{"formula": "tetragonal Sc5Sb4Se", "sg": "No. 87", "case": "[100] axis strained by +1.5%, remaining dimensions unchanged", "xc": "DFT-PBEsol", "density of states within about 0.2 eV of the Fermi level [states/eV per atom]": 0.282, "energy relative to the unstrained cell [meV/atom]": 2.401, "uniaxial stress, positive in tension [GPa]": 2.204}
{"formula": "tetragonal AuRuTi4", "sg": "No. 123", "xc": "DFT (LDA)", "density of states within about 0.2 eV of the Fermi level [states/eV per atom]": 0.647}
{"formula": "rhombohedral Ga4Pd2Sc", "sg": "No. 166", "xc": "DFT-r2SCAN", "density of states within about 0.2 eV of the Fermi level [states/eV per atom]": 0.321}
{"formula": "orthorhombic PtCoFe2La2B4", "sg": "No. 21", "xc": "DFT-PBEsol", "density of states within about 0.2 eV of the Fermi level [states/eV per atom]": 0.501}